gadolinium-doped Hf₀.₅Zr₀.₅O₂ in the polar Pca2_1 phase, Gd on 6.25% of cation sites with compensating V_O on 1.56% of O sites, (111) film at +1% biaxial strain, one quasi-random Hf15Zr15Gd2O63 cell, single domain, axis 1 the long one and 3 along the polarization as counted from fluorite / r2SCAN+rVV10 (remark: not checked against measurements) / C44 83 GPa / C55 74 GPa / C66 110 GPa
polar orthorhombic (space group No. 29) ZrO₂ with Sn on 6.25% of cation sites and uncompensated V_O on 1.56% of the O sublattice, stress-free, one quasi-random Zr30Sn2O63 cell, single domain, axis 1 the long one and 3 along the polarization as counted from fluorite / DFT-PBEsol (remark: not checked against measurements) / C44 77 GPa / C55 75 GPa / C66 108 GPa
strontium-doped Hf₀.₅Zr₀.₅O₂ in the polar Pca2_1 phase, Sr on 6.25% of cation sites with compensating V_O on 3.12% of O sites, (111) film at 0% biaxial strain, one quasi-random Hf15Zr15Sr2O62 cell, single domain, axis 1 the long one and 3 along the polarization as counted from fluorite / DFT (r2SCAN) (remark: not checked against measurements) / C44 85 GPa / C55 72 GPa / C66 100 GPa
ferroelectric orthorhombic (Pca2_1) Hf₀.₅Zr₀.₅O₂ with 3.12% uncompensated oxygen vacancies (per O site), (001) film at +2% biaxial strain, one quasi-random Hf16Zr16O62 cell, single domain, axis 1 the long one and 3 along the polarization as counted from fluorite / DFT (r2SCAN) (remark: not checked against measurements) / C44 85 GPa / C55 69 GPa / C66 106 GPa
polar orthorhombic (Pca21) ZrO₂ with Ga on 12.5% of the cation sites and F on 6.25% of the anion sites, stress-free, one quasi-random Zr28Ga4O60F4 cell, single domain, axis 1 the long one and 3 along the polarization as counted from fluorite / DFT (LDA) (remark: not checked against measurements) / C44 73 GPa / C55 48 GPa / C66 93 GPa
polar orthorhombic (Pca21) Hf0.5Zr0.5O2 with Te on 6.25% of the cation sites, stress-free, one quasi-random Hf15Zr15Te2O64 cell, single domain, axis 1 the long one and 3 along the polarization as counted from fluorite / r2SCAN+rVV10 (remark: not checked against measurements) / C44 92 GPa / C55 94 GPa / C66 125 GPa
ZrO₂ in the polar orthorhombic Pca2_1 structure with Gd replacing 3.12% and Ga replacing 3.12% of the cations, charge-balanced by vacancies on 1.56% of the O sites, stress-free, one quasi-random Zr30GdGaO63 cell, single domain, axis 1 the long one and 3 along the polarization as counted from fluorite / DFT-PBEsol (remark: not checked against measurements) / C44 70 GPa / C55 68 GPa / C66 104 GPa
barium-doped Hf₀.₅Zr₀.₅O₂ in the polar Pca2_1 phase, Ba on 3.12% of cation sites with compensating V_O on 1.56% of O sites, (111) film at -1% biaxial strain, one quasi-random Zr16Hf15BaO63 cell, single domain, axis 1 the long one and 3 along the polarization as counted from fluorite / DFT (r2SCAN) (remark: not checked against measurements) / C44 90 GPa / C55 87 GPa / C66 120 GPa
ytterbium-doped HfO₂ in the polar Pca2_1 phase, Yb on 18.8% of cation sites with compensating V_O on 4.69% of O sites, stress-free, one quasi-random Hf26Yb6O61 cell, single domain, axis 1 the long one and 3 along the polarization as counted from fluorite / r2SCAN+rVV10 (remark: not checked against measurements; the polar phase is strongly distorted; a more distorted form of the stress-free polar phase is lower) / C44 61 GPa / C55 56 GPa / C66 87 GPa
polar orthorhombic (Pca21) Hf0.5Zr0.5O2 with Sn on 6.25% of the cation sites, (001) film at +2% biaxial strain, one quasi-random Hf15Zr15Sn2O64 cell, single domain, axis 1 the long one and 3 along the polarization as counted from fluorite / r2SCAN+rVV10 (remark: not checked against measurements) / C44 86 GPa / C55 64 GPa / C66 103 GPa
polar orthorhombic (Pca21) ZrO2 with Gd on 6.25% of the cation sites, Sc on 6.25% of the cation sites and compensating vacancies on 3.12% of the O sites, stress-free, one quasi-random Zr28Gd2Sc2O62 cell, single domain, axis 1 the long one and 3 along the polarization as counted from fluorite / DFT (r2SCAN) (remark: not checked against measurements; a more distorted form of the stress-free polar phase is lower) / C44 71 GPa / C55 63 GPa / C66 93 GPa
beryllium-doped HfO₂ in the polar Pca2_1 phase, Be on 9.38% of cation sites with compensating V_O on 4.69% of O sites, stress-free, one quasi-random Hf29Be3O61 cell, single domain, axis 1 the long one and 3 along the polarization as counted from fluorite / DFT-PBEsol (remark: not checked against measurements; the polar phase is strongly distorted; a more distorted form of the stress-free polar phase is lower) / C44 64 GPa / C55 60 GPa / C66 82 GPa
polar orthorhombic (Pca21) Hf0.5Zr0.5O2 with Sr on 3.12% of the cation sites and compensating vacancies on 1.56% of the O sites, stress-free, one quasi-random Zr16Hf15SrO63 cell, single domain, axis 1 the long one and 3 along the polarization as counted from fluorite / DFT-PBEsol (remark: not checked against measurements) / C44 83 GPa / C55 80 GPa / C66 113 GPa
Hf₀.₅Zr₀.₅O₂:(Y,Ta) in the polar Pca2₁ phase, on 12.5% and 12.5% of cation sites respectively, stress-free, one quasi-random Hf12Zr12Y4Ta4O64 cell, single domain, axis 1 the long one and 3 along the polarization as counted from fluorite / DFT (LDA) (remark: not checked against measurements) / C44 88 GPa / C55 91 GPa / C66 131 GPa
iron-doped ZrO₂ in the polar Pca2_1 phase, Fe on 6.25% of cation sites with compensating V_O on 1.56% of O sites, stress-free, one quasi-random Zr30Fe2O63 cell, single domain, axis 1 the long one and 3 along the polarization as counted from fluorite / hybrid DFT (HSE06) (remark: not checked against measurements) / C44 76 GPa / C55 64 GPa / C66 103 GPa
magnesium-doped ZrO₂ in the polar Pca2_1 phase, Mg on 3.12% of cation sites with compensating V_O on 1.56% of O sites, (111) film at -1% biaxial strain, one quasi-random Zr31MgO63 cell, single domain, axis 1 the long one and 3 along the polarization as counted from fluorite / DFT-PBEsol (remark: not checked against measurements) / C44 78 GPa / C55 80 GPa / C66 114 GPa
polar orthorhombic (Pca21) Hf0.5Zr0.5O2 with La on 12.5% of the cation sites and Nb on 12.5% of the cation sites, stress-free, one quasi-random Hf12Zr12La4Nb4O64 cell, single domain, axis 1 the long one and 3 along the polarization as counted from fluorite / DFT (LDA) (remark: not checked against measurements; linear only in small strains) / C44 80 GPa / C55 74 GPa / C66 113 GPa
gadolinium-doped ZrO₂ in the polar Pca2_1 phase, Gd on 6.25% of cation sites with compensating V_O on 1.56% of O sites, (001) film at +3% biaxial strain, one quasi-random Zr30Gd2O63 cell, single domain, axis 1 the long one and 3 along the polarization as counted from fluorite / DFT (LDA) (remark: not checked against measurements) / C44 72 GPa / C55 61 GPa / C66 87 GPa
polar orthorhombic (Pca21) ZrO2 with Mn on 9.38% of the cation sites and compensating vacancies on 4.69% of the O sites, stress-free, one quasi-random Zr29Mn3O61 cell, single domain, axis 1 the long one and 3 along the polarization as counted from fluorite / hybrid DFT (HSE06) (remark: not checked against measurements; a more distorted form of the stress-free polar phase is lower) / C44 65 GPa / C55 64 GPa / C66 81 GPa
cadmium-doped Hf₀.₅Zr₀.₅O₂ in the polar Pca2_1 phase, Cd on 3.12% of cation sites with compensating V_O on 1.56% of O sites, stress-free, one quasi-random Zr16Hf15CdO63 cell, single domain, axis 1 the long one and 3 along the polarization as counted from fluorite / DFT (r2SCAN) (remark: not checked against measurements) / C44 85 GPa / C55 81 GPa / C66 117 GPa
anion-doped polar o-ZrO₂ with 3.12% of the anion sites occupied by N and 1.56% of the O sites vacant as charge compensation, stress-free, Zr32O61N2 cell, single domain, axis 1 the long one and 3 along the polarization as counted from fluorite / DFT (LDA) (remark: not checked against measurements) / C44 81 GPa / C55 87 GPa / C66 119 GPa
Hf₀.₅Zr₀.₅O₂ in the polar orthorhombic Pca2_1 structure with Al replacing 6.25% and Sc replacing 6.25% of the cations, charge-balanced by vacancies on 3.12% of the O sites, stress-free, one quasi-random Hf14Zr14Al2Sc2O62 cell, single domain, axis 1 the long one and 3 along the polarization as counted from fluorite / DFT (r2SCAN) (remark: not checked against measurements; a more distorted form of the stress-free polar phase is lower) / C44 66 GPa / C55 46 GPa / C66 95 GPa
Hf₀.₅Zr₀.₅O₂:(Ga,Ta) in the polar Pca2₁ phase, on 6.25% and 6.25% of cation sites respectively, stress-free, one quasi-random Hf14Zr14Ga2Ta2O64 cell, single domain, axis 1 the long one and 3 along the polarization as counted from fluorite / hybrid DFT (HSE06) (remark: not checked against measurements) / C44 85 GPa / C55 70 GPa / C66 112 GPa
polar orthorhombic (Pca21) Hf0.5Zr0.5O2 with Ca on 3.12% of the cation sites and compensating vacancies on 1.56% of the O sites, stress-free, one quasi-random Zr16Hf15CaO63 cell, single domain, axis 1 the long one and 3 along the polarization as counted from fluorite / hybrid DFT (HSE06) (remark: not checked against measurements) / C44 89 GPa / C55 79 GPa / C66 116 GPa
scandium-doped HfO₂ in the polar Pca2_1 phase, Sc on 12.5% of cation sites with compensating V_O on 3.12% of O sites, (111) film at 0% biaxial strain, one quasi-random Hf28Sc4O62 cell, single domain, axis 1 the long one and 3 along the polarization as counted from fluorite / DFT (LDA) (remark: not checked against measurements) / C44 78 GPa / C55 77 GPa / C66 115 GPa
Pca2_1 HfO₂:Mo with 12.5% Mo and 6.25% charge-compensating vacancies, both on the cation sublattice, stress-free, one quasi-random Hf26Mo4O64 cell, single domain, axis 1 the long one and 3 along the polarization as counted from fluorite / r2SCAN+rVV10 (remark: not checked against measurements) / C44 72 GPa / C55 52 GPa / C66 98 GPa
yttrium-doped ZrO₂ in the polar Pca2_1 phase, Y on 6.25% of cation sites with compensating V_O on 1.56% of O sites, (001) film at 0% biaxial strain, one quasi-random Zr30Y2O63 cell, single domain, axis 1 the long one and 3 along the polarization as counted from fluorite / DFT-PBEsol (remark: not checked against measurements) / C44 76 GPa / C55 73 GPa / C66 106 GPa
ZrO₂:(Al,Ta) in the polar Pca2₁ phase, on 6.25% and 6.25% of cation sites respectively, (001) film at -2% biaxial strain, one quasi-random Zr28Al2Ta2O64 cell, single domain, axis 1 the long one and 3 along the polarization as counted from fluorite / DFT (r2SCAN) (remark: not checked against measurements) / C44 85 GPa / C55 84 GPa / C66 97 GPa
polar orthorhombic (Pca21) ZrO₂ with La on 3.12% of the cation sites and F on 1.56% of the anion sites, stress-free, one quasi-random Zr31LaO63F cell, single domain, axis 1 the long one and 3 along the polarization as counted from fluorite / r2SCAN+rVV10 (remark: not checked against measurements) / C44 85 GPa / C55 85 GPa / C66 119 GPa
scandium-doped ZrO₂ in the polar Pca2_1 phase, Sc on 6.25% of cation sites with compensating V_O on 1.56% of O sites, (111) film at 0% biaxial strain, one quasi-random Zr30Sc2O63 cell, single domain, axis 1 the long one and 3 along the polarization as counted from fluorite / r2SCAN+rVV10 (remark: not checked against measurements) / C44 81 GPa / C55 81 GPa / C66 115 GPa
ferroelectric orthorhombic (Pca2_1) Hf₀.₂₅Zr₀.₇₅O₂ with 4.69% uncompensated oxygen vacancies (per O site), stress-free, one quasi-random Zr24Hf8O61 cell, single domain, axis 1 the long one and 3 along the polarization as counted from fluorite / DFT (r2SCAN) (remark: not checked against measurements) / C44 87 GPa / C55 86 GPa / C66 125 GPa
ferroelectric orthorhombic (Pca2_1) Hf₀.₅Zr₀.₅O₂ with 3.12% uncompensated oxygen vacancies (per O site), stress-free, one quasi-random Hf16Zr16O62 cell, single domain, axis 1 the long one and 3 along the polarization as counted from fluorite / hybrid DFT (HSE06) (remark: not checked against measurements) / C44 94 GPa / C55 88 GPa / C66 130 GPa